DFT results

Within DFT (r2SCAN), Mg5Au4Al intermetallic [P4/mmm] is found to have a volume of 17.8 Å³/atom.

Within DFT (r2SCAN), La12ZnSn3 intermetallic [P4/mmm] is found to have a volume of 31.8 Å³/atom.

Within r²SCAN+rVV10, Pa2O2Se2S [R-3m] is found to have a volume of 19.8 Å³/atom.

Cu4Te5O12Cl4 [P4/n] was studied in DFT (r2SCAN), where its volume equals 16.6 Å³/atom.